Simulation summary

With r²SCAN, we obtain for Ag2TiI6O18 (R-3) (at 300 K) a lattice thermal conductivity (a) of 1.2 W/(m K), a lattice thermal conductivity (b) of 1.2 W/(m K) and a lattice thermal conductivity (c) of 0.86 W/(m K).
With r²SCAN, we obtain for B11 TiAg (calculated at 600 K) (remark: metallic, and in good metals electrons carry most of the heat; by r2SCAN, their part is 71 W/(m K) at 300 K; the lattice part leaves out scattering by electrons, so may be too high) a lattice thermal conductivity (a) of 5.1 W/(m K), a lattice thermal conductivity (b) of 5.1 W/(m K) and a lattice thermal conductivity (c) of 1.4 W/(m K).
With r²SCAN, we obtain for Ba2ErSbO6 (Fm-3m) (calculated at 600 K) a lattice thermal conductivity of 2.5 W/(m K), an isotopically pure lattice thermal conductivity of 2.5 W/(m K), a lattice thermal conductivity in 100 nm grains of 2.2 W/(m K), a lattice thermal diffusivity of 0.96 mm²/s, an isochoric heat capacity of 2.65 MJ/(m³ K) and a heat capacity weighted anharmonic linewidth percent of frequency of 4.8.
Calculations on Gd5As2O10I (C2/m) (at 300 K) with r²SCAN yield a lattice thermal conductivity of 2.5 W/(m K), an isotopically pure lattice thermal conductivity of 2.5 W/(m K), a lattice thermal conductivity in 100 nm grains of 2.0 W/(m K), a lattice thermal diffusivity of 1.1 mm²/s, an isochoric heat capacity of 2.21 MJ/(m³ K) and a heat capacity weighted anharmonic linewidth percent of frequency of 3.1.
Calculations on LiMoO2 (R-3m) (calculated at 600 K) with r2SCAN+U yield a lattice thermal conductivity of 3.4 W/(m K), an isotopically pure lattice thermal conductivity of 3.4 W/(m K), a lattice thermal conductivity in 100 nm grains of 3.1 W/(m K), a lattice thermal diffusivity of 0.90 mm²/s, an isochoric heat capacity of 3.82 MJ/(m³ K) and a heat capacity weighted anharmonic linewidth percent of frequency of 7.9.
With r²SCAN, we obtain for CuZrF6 (P-1) (at 300 K) a lattice thermal conductivity of 2.2 W/(m K), an isotopically pure lattice thermal conductivity of 2.2 W/(m K), a lattice thermal conductivity in 100 nm grains of 2.0 W/(m K), a lattice thermal diffusivity of 0.90 mm²/s, an isochoric heat capacity of 2.47 MJ/(m³ K) and a heat capacity weighted anharmonic linewidth percent of frequency of 6.5.
With r2SCAN+U, we obtain for BaMn2O3 (Immm) (calculated at 300 K) a lattice thermal conductivity of 4.9 W/(m K), an isotopically pure lattice thermal conductivity of 4.9 W/(m K), a lattice thermal conductivity in 100 nm grains of 3.4 W/(m K), a lattice thermal diffusivity of 1.9 mm²/s, an isochoric heat capacity of 2.53 MJ/(m³ K) and a heat capacity weighted anharmonic linewidth percent of frequency of 3.4.
Calculations on ZnFe(CO3)2 (P-1) (calculated at 600 K) with r2SCAN+U yield a lattice thermal conductivity of 3.0 W/(m K), an isotopically pure lattice thermal conductivity of 3.0 W/(m K), a lattice thermal conductivity in 100 nm grains of 2.7 W/(m K), a lattice thermal diffusivity of 0.83 mm²/s, an isochoric heat capacity of 3.58 MJ/(m³ K) and a heat capacity weighted anharmonic linewidth percent of frequency of 4.2.
Calculations on La3ScO6 (Cmc21) (at 600 K) with r²SCAN yield a lattice thermal conductivity (a) of 1.6 W/(m K), a lattice thermal conductivity (b) of 1.3 W/(m K) and a lattice thermal conductivity (c) of 2.0 W/(m K).
With r2SCAN+U, we obtain for SrCo6O11 (P63/mmc) (at 300 K) a lattice thermal conductivity (a) of 14 W/(m K), a lattice thermal conductivity (b) of 14 W/(m K) and a lattice thermal conductivity (c) of 9.9 W/(m K).
Calculations on Ti2FePtSb2 (I-42d) (calculated at 600 K) with r²SCAN yield a lattice thermal conductivity of 4.9 W/(m K), an isotopically pure lattice thermal conductivity of 4.9 W/(m K), a lattice thermal conductivity in 100 nm grains of 3.3 W/(m K), a lattice thermal diffusivity of 2.2 mm²/s, an isochoric heat capacity of 2.22 MJ/(m³ K) and a heat capacity weighted anharmonic linewidth percent of frequency of 1.1.
With r²SCAN, we obtain for Zr3Si (P42/n) (at 300 K) (remark: metallic, and in good metals electrons carry most of the heat; the lattice part leaves out scattering by electrons, so may be too high) a lattice thermal conductivity of 5.6 W/(m K), an isotopically pure lattice thermal conductivity of 5.8 W/(m K), a lattice thermal conductivity in 100 nm grains of 3.4 W/(m K), a lattice thermal diffusivity of 3.0 mm²/s, an isochoric heat capacity of 1.86 MJ/(m³ K) and a heat capacity weighted anharmonic linewidth percent of frequency of 0.66.
Calculations on BaSrMgAs2 (Cmc21) (at 300 K) with r2SCAN+rVV10 yield a lattice thermal conductivity (a) of 3.3 W/(m K), a lattice thermal conductivity (b) of 1.8 W/(m K) and a lattice thermal conductivity (c) of 2.5 W/(m K).
With r2SCAN+rVV10, we obtain for Pd2CrO6 (P-1) (calculated at 300 K) a lattice thermal conductivity of 22 W/(m K), an isotopically pure lattice thermal conductivity of 22 W/(m K), a lattice thermal conductivity in 100 nm grains of 13 W/(m K), a lattice thermal diffusivity of 8.0 mm²/s, an isochoric heat capacity of 2.69 MJ/(m³ K) and a heat capacity weighted anharmonic linewidth percent of frequency of 1.4.
Calculations on MgPdF6 (P-31c) (at 600 K) with r²SCAN yield a lattice thermal conductivity of 3.7 W/(m K), an isotopically pure lattice thermal conductivity of 3.8 W/(m K), a lattice thermal conductivity in 100 nm grains of 3.2 W/(m K), a lattice thermal diffusivity of 1.1 mm²/s, an isochoric heat capacity of 3.31 MJ/(m³ K) and a heat capacity weighted anharmonic linewidth percent of frequency of 4.1.
With r²SCAN, we obtain for Cu2SiSeS2 (Imm2) (calculated at 300 K) a lattice thermal conductivity of 4.9 W/(m K), an isotopically pure lattice thermal conductivity of 5.0 W/(m K), a lattice thermal conductivity in 100 nm grains of 2.3 W/(m K), a lattice thermal diffusivity of 2.5 mm²/s, an isochoric heat capacity of 1.99 MJ/(m³ K) and a heat capacity weighted anharmonic linewidth percent of frequency of 3.2.
Calculations on Zr3Pt4Sb4 (I-42m) (calculated at 600 K) with r²SCAN yield a lattice thermal conductivity (a) of 4.0 W/(m K), a lattice thermal conductivity (b) of 4.0 W/(m K) and a lattice thermal conductivity (c) of 3.7 W/(m K).
Calculations on LaMnSbO6 (P312) (calculated at 600 K) with r2SCAN+U yield a lattice thermal conductivity (a) of 4.6 W/(m K), a lattice thermal conductivity (b) of 4.6 W/(m K) and a lattice thermal conductivity (c) of 3.5 W/(m K).
Calculations on Mg2RhIrO8 (Cmmm) (calculated at 600 K) with r²SCAN yield a lattice thermal conductivity of 11 W/(m K), an isotopically pure lattice thermal conductivity of 11 W/(m K), a lattice thermal conductivity in 100 nm grains of 7.9 W/(m K), a lattice thermal diffusivity of 3.1 mm²/s, an isochoric heat capacity of 3.51 MJ/(m³ K) and a heat capacity weighted anharmonic linewidth percent of frequency of 2.8.
With r²SCAN, we obtain for Mg2ZnN2 (C2/m) (calculated at 300 K) a lattice thermal conductivity (a) of 8.9 W/(m K), a lattice thermal conductivity (b) of 8.6 W/(m K) and a lattice thermal conductivity (c) of 8.9 W/(m K).
Calculations on Al2O3 (Pbca) (at 600 K) with r²SCAN yield a lattice thermal conductivity of 9.4 W/(m K), an isotopically pure lattice thermal conductivity of 9.4 W/(m K), a lattice thermal conductivity in 100 nm grains of 7.8 W/(m K), a lattice thermal diffusivity of 2.2 mm²/s, an isochoric heat capacity of 4.34 MJ/(m³ K) and a heat capacity weighted anharmonic linewidth percent of frequency of 2.0.
Calculations on V2O3F (Amm2) (calculated at 300 K) with r2SCAN+U yield a lattice thermal conductivity of 17 W/(m K), an isotopically pure lattice thermal conductivity of 17 W/(m K), a lattice thermal conductivity in 100 nm grains of 12 W/(m K), a lattice thermal diffusivity of 5.7 mm²/s, an isochoric heat capacity of 3.00 MJ/(m³ K) and a heat capacity weighted anharmonic linewidth percent of frequency of 1.2.
With r2SCAN+U, we obtain for LaCrTeO6 (P-31c) (calculated at 600 K) a lattice thermal conductivity of 4.0 W/(m K), an isotopically pure lattice thermal conductivity of 4.0 W/(m K), a lattice thermal conductivity in 100 nm grains of 3.3 W/(m K), a lattice thermal diffusivity of 1.4 mm²/s, an isochoric heat capacity of 2.84 MJ/(m³ K) and a heat capacity weighted anharmonic linewidth percent of frequency of 2.1.
Calculations on NdBO3 (P-1) (calculated at 600 K) with r²SCAN yield a lattice thermal conductivity of 1.5 W/(m K), an isotopically pure lattice thermal conductivity of 1.5 W/(m K), a lattice thermal conductivity in 100 nm grains of 1.4 W/(m K), a lattice thermal diffusivity of 0.51 mm²/s, an isochoric heat capacity of 2.91 MJ/(m³ K) and a heat capacity weighted anharmonic linewidth percent of frequency of 6.1.
With r2SCAN+U, we obtain for Rb2NaMnF6 (I4/mmm) (at 300 K) a lattice thermal conductivity (a) of 1.6 W/(m K), a lattice thermal conductivity (b) of 1.6 W/(m K) and a lattice thermal conductivity (c) of 1.7 W/(m K).
Calculations on LaWN3 (R3c) (at 300 K) with r²SCAN yield a lattice thermal conductivity (a) of 7.8 W/(m K), a lattice thermal conductivity (b) of 7.8 W/(m K) and a lattice thermal conductivity (c) of 6.9 W/(m K).
With r²SCAN, we obtain for Sr2ScAlO5 (Cmc21) (calculated at 600 K) a lattice thermal conductivity of 2.7 W/(m K), an isotopically pure lattice thermal conductivity of 2.7 W/(m K), a lattice thermal conductivity in 100 nm grains of 2.3 W/(m K), a lattice thermal diffusivity of 0.94 mm²/s, an isochoric heat capacity of 2.86 MJ/(m³ K) and a heat capacity weighted anharmonic linewidth percent of frequency of 4.6.
With r2SCAN+rVV10, we obtain for SrHfTe3 (C2/m) (at 600 K) a lattice thermal conductivity (a) of 1.1 W/(m K), a lattice thermal conductivity (b) of 0.98 W/(m K) and a lattice thermal conductivity (c) of 0.72 W/(m K).
With r²SCAN, we obtain for NaSr3RuO6 (R-3c) (calculated at 300 K) a lattice thermal conductivity of 5.0 W/(m K), an isotopically pure lattice thermal conductivity of 5.0 W/(m K), a lattice thermal conductivity in 100 nm grains of 3.5 W/(m K), a lattice thermal diffusivity of 2.0 mm²/s, an isochoric heat capacity of 2.45 MJ/(m³ K) and a heat capacity weighted anharmonic linewidth percent of frequency of 1.7.
With r2SCAN+U, we obtain for Ba3MnSn2O9 (P-3m1) (calculated at 300 K) a lattice thermal conductivity (a) of 6.8 W/(m K), a lattice thermal conductivity (b) of 6.8 W/(m K) and a lattice thermal conductivity (c) of 6.8 W/(m K).
Calculations on Cu2BeSnSe4 (I-4) (calculated at 600 K) with r²SCAN yield a lattice thermal conductivity (a) of 2.8 W/(m K), a lattice thermal conductivity (b) of 2.8 W/(m K) and a lattice thermal conductivity (c) of 2.9 W/(m K).
With r²SCAN, we obtain for BaMnPF (P4/nmm) (at 600 K) a lattice thermal conductivity (a) of 4.0 W/(m K), a lattice thermal conductivity (b) of 4.0 W/(m K) and a lattice thermal conductivity (c) of 2.2 W/(m K).